First-principles data

1. SiH2Cl2* → SiH2Cl* + Cl* on Br-precovered, Si-terminated Mo3Si(110) (7.4 Br/nm²), 1.35 nm² cell: harmonic transition-state theory on optB88-vdW//rev-vdW-DF2 (remark: the same calculation in rev-vdW-DF2 missed its lab check on clean surfaces' barriers) log10 of the forward rate constant in s⁻¹ (200 °C) -15.8, log10 of the forward rate constant in s⁻¹ (300 °C) -11.1, log10 of the forward rate constant in s⁻¹ (400 °C) -7.8, log10 of the backward rate constant in s⁻¹ (300 °C, per site at unit coverages) 3.8, log10 of the reaction probability per collision from the gas (300 °C, if the layer doesn't block it) -23.8
2. SiHCl3 adsorbed on Co/Si-terminated CoSi(100) precovered with 4.3 PF3 per nm², 1.17 nm² cell: RPBE//rev-vdW-DF2 (remark: the same calculation in rev-vdW-DF2 missed its lab check on clean surfaces; an adsorbed state may be short-lived) adsorption energy (negative if bound) 0.38 eV
3. CdTe, In_Cd-Ag_Cd, charge 0, atom: Te with 1 In at 2.80 Å, 1 Ag at 2.82 Å and 2 Cd at 2.85 to 2.86 Å, 2.8 Å from the defect: PBEsol ΔSCF on r2SCAN geometries (remark: such values missed their lab check, which had only other elements) core-level Te 3d binding-energy shift (relative to the perfect crystal) 0.11 eV
4. m-HfO2, Cu_i-Zr_Hf, charge +2, spin 1/2, about C1 symmetry: r2SCAN on HSE06 geometries net spin on all the Cu atoms 0.57 electrons, net spin on all the Hf atoms -0.01 electrons, net spin on all the O atoms 0.44 electrons, net spin on all the Zr atoms 0.00 electrons
5. β-Si3N4(0001) with 6.0 NH2 and 6.0 NH per nm², band of the N-H stretch of hydrogen-bonded NH bonded to two B and Si (one mode per cell) at the reacting site after the step N-H* + B2H6 → N-B2H5* + H2, 1.5 nm² cell: r2SCAN+rVV10 (remark: not checked against measurements; the product may have lower forms) infrared intensity (per cell, field normal to the surface) 75 km/mol
6. wurtzite AlN in P63mc, Be on Al's site next to interstitial H, charge 0, atom: Be with 3 N at 1.72 Å and 3 Al at 2.59 Å, part of the defect: r²SCAN Bader charge of Be (ground state) 1.68 e
7. borophosphosilicate glass with three B and two P to 14 Si (modelled as Si28B6P4O75), reaction Si-O + HBr → Si-Br + H-O of one molecule with one Si-O bond, at one 1.6 Å bond picked for a low product, with the attacked Si bonded to 4 O, and the leaving O to 1 B and 1 Si at an angle of 140° to the bond: transition-state theory on r2SCAN+rVV10 (remark: not checked against measurements; the glass is a bond-switching model; may be several orders of magnitude too high; rough, as the saddle's unstable mode wasn't resolved; no tunnelling or back reaction) log10 of the rate constant in s⁻¹ (once the molecule is beside the bond, 25 °C) -20.0, log10 of the rate per bond in s⁻¹ (in equilibrium with the gas at 1 bar, 25 °C) -22.2
8. clean Mo(110), band of the rock of CH3 bonded to three Mo (the lower in wavenumber of 2 such; one mode per cell) at the reacting site after the step OMe* → O* + CH3* (earlier: OMe is adsorbed alone), 1.1 nm² cell: PBEsol (remark: such values missed their lab check in r2SCAN+rVV10; the product may have lower forms) harmonic wavenumber 475 cm-1
9. GaAlAs2 (P-4m2) with a substitutional Si concentration of 3.4×10²⁰/cm³ (1.56% of As lattice sites), ordered alloy, periodic array of neutral dopants, at the undoped r2SCAN lattice, site symmetry mm2: r²SCAN (remark: not checked against measurements) mean nearest-neighbor distance of Si 2.399 Å, shortest nearest-neighbor distance of Si 2.379 Å, longest nearest-neighbor distance of Si 2.419 Å, displacement of Si from the lattice site 0.00 Å, mean nearest-neighbor distance of the replaced atom in the undoped host 2.457 Å
10. heavily doped GaAs (F-43m) with 3.12% substitution of Ga by Ti ([Ti] = 6.9×10²⁰ cm⁻³), periodic array of neutral dopants, at the undoped r2SCAN lattice, site symmetry -42m, no spin-orbit coupling: TASK on r2SCAN geometries (remark: not checked against measurements; another form is close in energy, and other methods may prefer it) theoretical mean energy of the lowest majority-spin impurity band in the gap (above the valence band edge) 0.60 eV, theoretical bottom of the lowest majority-spin impurity band in the gap (above the valence band edge) 0.54 eV, theoretical top of the lowest majority-spin impurity band in the gap (above the valence band edge) 0.63 eV, filling of the lowest majority-spin impurity band in the gap 100 %, share on Ti of the lowest majority-spin impurity band in the gap 80 %, share on Ti's neighbors of the lowest majority-spin impurity band in the gap 3 %
11. a single Ni adatom on monolayer 1T-ZrS2: transition-state theory on r2SCAN+rVV10 (remark: this method missed its lab check on barriers) rate per path of hopping in the easiest direction (25 °C) 4.7e-06 s⁻¹, rate per path of hopping in the easiest direction (100 °C) 0.019 s⁻¹, rate per path of hopping in the easiest direction (250 °C) 250 s⁻¹, rate per path of hopping in the easiest direction (400 °C) 48000 s⁻¹
12. fluorinated bixbyite Y2O3(111), with 3.1 F per nm², reaction Y* + 3 F* + 2 PMe3(g) → Y vacancy + YF3(PMe3)2(g) at a top Y atom (originally bonded to 3 O and 3 F), 1.94 nm² cell: rev-vdW-DF2//r2SCAN+rVV10 (remark: not checked against measurements) overall reaction energy per atom removed 5.93 eV